At the DD-r²SCANH level, beta′-MoO3 (P21/c) (-1% biaxial strain in the (001) plane) shows a calculated band gap of 3.02 eV. As measured, unstrained MoO3 (orthorhombic layer structure, Pbnm, Pnma) has a band gap of 3.05 eV (298 K). At the TPSSh level, CaPtAs2O8 (C2/m) shows a calculated band gap of 2.64 eV. At the DD-PBE0 level, ZnSc4P4S (R3m) shows a calculated band gap of 2.16 eV. At the DFT-HSE06 level, the Ca-Au-Bi compound Ca2AuBi (Fm-3m) (biaxially strained by -2.25% in the (001) plane) (remark: doubtful: the gap is so narrow that the bands may be crossed or inverted) shows a calculated band gap of 0.04 eV.